Calculated properties

| Compound | System | Method | E<sub>vac</sub> − E<sub>F</sub> [eV] |
|---|---|---|---|
| InTe | Zn substitutional on In (Zn<sub>In</sub>) in a sheet, 1 in every 18 substituted | GGA-PBEsol | 5.18 |
| Ba<sub>2</sub>AlSb | slab cut parallel to the (010) plane, ~10 Å thick, indexed on the ordered crystal's axes, outermost Sb replaced by P | GGA-PBEsol | 2.68 |